First-principles data

- TaNbW2Ru4Co8 (I4mm): rMS-RPBEl (remark: doubtful: it includes the strain energy of another functional's geometry) E_f -0.09 eV/atom
- indium gallium aluminum antimonide In2Ga4AlSb7 (Imm2), neutral Sb vacancy (V_Sb) (next to 1 Al and 3 Ga), 28-atom cell, from the pure elements: optPBE-vdW (remark: doubtful: it includes the strain energy of another functional's geometry) E_form 2.04 eV